r2SCAN+rVV10 gives the band of the Si-O stretch of OH bonded to Hf and Si (one mode per cell) at the reacting site after the step Hf-O-H* + Zr(NMe2)4 → Hf-O-Zr(NMe2)3* + HNMe2 (earlier: HfCl4 binds at O-H and loses Cl as HCl, then H2O replaces the grafted group's Cl with OH, releasing HCl (three times)) on α-cristobalite SiO2(101) with 4.9 single silanols per nm² (1.6 nm² cell) (remark: the product may have lower forms) an average length of the bonds undergoing the stretching vibration of 1.664 Å and a bond-projected interatomic force constant in Cartesian coordinates of 20.1 eV/Å².